DFT results

Calculations on rhombohedral ordered LiMg$_{0.5}$Hg$_{0.5}$N (space group R3m) with DFT (PBEsol) yield a shear modulus (Hill average) of 47.58 GPa, a Young's modulus (Hill average) of 122.1 GPa, an elastic constant C11 of 152.9 GPa, an elastic constant C12 of 39.39 GPa, an elastic constant C13 of 83.69 GPa and an elastic constant C33 of 129.4 GPa. With PET-OMAD-S (machine-learned potential), we obtain for K5AuI2Br2 (space group Cm) a shear modulus (Hill average) of 6.35 GPa, a Young's modulus (Hill average) of 16.57 GPa, a highest zone-centre vibration of the computed cell of 129.8 cm⁻¹, an energy of mixing from K5AuI4 and K5AuBr4 in the C2/m structure of 3.792 meV/atom, a Poisson's ratio (Hill average) of 0.305 and a longitudinal speed of sound in a polycrystal of 2.551 km/s. With PET-OMat-S (machine-learned potential), we obtain for orthorhombic ordered Mg$_{0.4}$Cd$_{0.2}$Zn$_{0.4}$Te (space group Imm2) a shear modulus (Hill average) of 15.45 GPa, a Young's modulus (Hill average) of 40.70 GPa, a Poisson's ratio (Hill average) of 0.318, a longitudinal speed of sound in a polycrystal of 3.506 km/s, a transverse speed of sound in a polycrystal of 1.813 km/s and an elastic Debye temperature of 188.7 K. With PET-OMat-S (machine-learned potential), we obtain for tetragonal ordered MgSi$_{0.5}$Ge$_{0.5}$As$_2$ (space group I-4) a shear modulus (Hill average) of 27.43 GPa, a Young's modulus (Hill average) of 70.38 GPa, an elastic constant C11 of 84.88 GPa, an elastic constant C12 of 40.35 GPa, an elastic constant C13 of 42.61 GPa and an elastic constant C33 of 68.05 GPa. With DFT (PBEsol), we obtain for triclinic K$_4$PtP$_2$S$_8$ (space group P-1) a shear modulus (Hill average) of 7.44 GPa, a Young's modulus (Hill average) of 19.09 GPa, a Poisson's ratio (Hill average) of 0.282, a longitudinal speed of sound in a polycrystal of 2.923 km/s and a transverse speed of sound in a polycrystal of 1.609 km/s. Calculations on rhombohedral MoSeTe (space group R3m) with vdW-DF-cx yield a shear modulus (Hill average) of 35.59 GPa, a Young's modulus (Hill average) of 85.77 GPa, an elastic constant C11 of 158.4 GPa, an elastic constant C12 of 37.30 GPa and an elastic constant C13 of 17.43 GPa. Calculations on triclinic ordered In$_{2.5}$Ga$_{0.5}$NPAs (space group P1) with PET-MAD-S 1.6 (machine-learned potential) yield a shear modulus (Hill average) of 38.17 GPa, a Young's modulus (Hill average) of 98.69 GPa, a highest zone-centre vibration of the computed cell of 507.9 cm⁻¹, an energy of mixing from Ga3NPAs and In3NPAs in the Cm structure of 31.10 meV/atom, a Poisson's ratio (Hill average) of 0.293 and a Vickers hardness (empirical estimate) of 5.764 GPa. Calculations on orthorhombic Cu$_2$CdGeS$_2$Te$_2$ (space group Fmm2) with SevenNet-l3i5 (machine-learned potential) yield a shear modulus (Hill average) of 15.96 GPa, a Young's modulus (Hill average) of 43.76 GPa, a Poisson's ratio (Hill average) of 0.371, a longitudinal speed of sound in a polycrystal of 3.828 km/s, a transverse speed of sound in a polycrystal of 1.733 km/s and an elastic Debye temperature of 199.8 K. Calculations on hexagonal NiPd$_5$ (space group P-62m) with EAM (force field) yield a shear modulus (Hill average) of 50.00 GPa, a Young's modulus (Hill average) of 137.7 GPa, an elastic constant C11 of 272.3 GPa, an elastic constant C12 of 168.6 GPa, an elastic constant C13 of 129.9 GPa and an elastic constant C33 of 284.0 GPa. Calculations on TaMo7 (space group Cmmm) with PET-OMAD-S (machine-learned potential) yield a shear modulus (Hill average) of 89.32 GPa, a Young's modulus (Hill average) of 239.4 GPa, a Poisson's ratio (Hill average) of 0.340, a longitudinal speed of sound in a polycrystal of 5.697 km/s, a transverse speed of sound in a polycrystal of 2.804 km/s and an elastic Debye temperature of 375.3 K. Calculations on CdHg2SeTe2 (space group P3m1) with DFT (PBEsol) yield a shear modulus (Hill average) of 13.75 GPa, a Young's modulus (Hill average) of 37.35 GPa, an elastic constant C11 of 66.71 GPa, an elastic constant C12 of 34.54 GPa, an elastic constant C13 of 30.40 GPa and an elastic constant C33 of 71.70 GPa. With PET-OMat-S (machine-learned potential), we obtain for tetragonal BaPbSe$_2$ (space group P4/mmm) a shear modulus (Hill average) of 21.47 GPa, a Young's modulus (Hill average) of 54.36 GPa, an elastic constant C11 of 66.46 GPa, an elastic constant C12 of 36.52 GPa, an elastic constant C13 of 12.55 GPa and an elastic constant C33 of 92.51 GPa.